| Crystal | Space group | System | Functional | Remark | net magnetization [μB per atom] |
|---|---|---|---|---|---|
| Co$_{4}$PdNi | P$\bar{6}$m2 | - | r²SCAN | - | 1.41 |
| FeAlSn | I4mm | - | r²SCAN | - | 0.33 |
| Mn$_{2}$Fe$_{3}$Co$_{2}$Pt | C2/m | [001] axis strained uniaxially by +1.2% | GGA-PBEsol | - | 2.20 |
| TaVSi6C8 | Pm | -1.5% uniaxial strain along [100] | LAK | - | 0.09 |
| MnCrSi$_{2}$ | P2$_{1}$ | - | GGA-PBEsol | - | 0.39 |
| Cr$_{2}$Co$_{3}$Ir$_{3}$ | Fmmm | - | SOGGA | doubtful | 0.12 |
| Rh5PtNi4 | P3m1 | - | r²SCAN | - | 0.68 |
| MnSiN$_{2}$ | R$\bar{3}$m | - | GGA-PBEsol | not the ground state | 0.00 |
| Co$_{4}$Pt$_{5}$Cu | P4/mmm | - | r²SCAN | - | 1.01 |
| Co$_{4}$PtPd$_{2}$Ni$_{3}$ | P4mm | pressurized to 10 GPa | HSE | doubtful: the run may have ended in a false, metastable or unconverged electronic or spin state | 1.09 |
| TiCo$_{5}$Al$_{4}$ | P4/mmm | [110] axis strained uniaxially by +2% | r²SCAN | doubtful | 0.11 |
| RuCo | Pmma | - | LAK | - | 1.01 |
| ZrVF6 | I4/mmm | - | GGA-PBEsol | - | 0.00 |
| TaMoCo$_{3}$Cu | R3m | - | r²SCAN | - | 1.11 |
| FePdSe$_{4}$ | C2/m | parallel (FM) spin order | HSE | - | 0.36 |
| Pt$_{2}$Pd$_{2}$Co$_{5}$ | C2/m | - | DFT-LDA | - | 1.13 |
| Co$_{7}$Pb | I4/mmm | - | r2SCAN+SOC | - | 1.45 |
| Cu$_{5}$Fe | Cmmm | - | r²SCAN | - | 0.51 |
| NpPd$_{2}$Si$_{2}$ | I4/mmm | under biaxial strain of +3.6% in the (110) plane, other dimensions fixed | GGA-PBEsol | not the ground state | 0.78 |
| Fe$_{3}$N$_{8}$ | R$\bar{3}$m | 120° magnetically ordered state | GGA-PBEsol | - | 0.00 |
| CrRuIrGa | R3m | [1$\bar{1}$00] axis strained uniaxially by +2% | HSEsol | - | 0.00 |
| Mn$_{2}$Co$_{2}$Ni$_{3}$ | Cmmm | - | r²SCAN | not the ground state | 1.81 |
| LaY$_{2}$Co$_{4}$Ga$_{2}$ | C2/m | [001] axis strained uniaxially by +1.5% | r²SCAN | - | 0.57 |
| CoNiCu$_{9}$Al | P3m1 | - | GGA-PBEsol | - | 0.09 |